NiSO4 [Cmcm] by HSE06 -> calculated minimum direct band gap 5.23 eV, volumetric mass density 3.95 g cm⁻³, decomposition energy (negative if stable) -85 meV per atom; vs measured: density = 4.01 g/cm³ (orthorhombic, 298 K)
ScFe3B2 [P6/mmm], (11-21) surface by r2SCAN -> surface energy σ 2.40 J m⁻²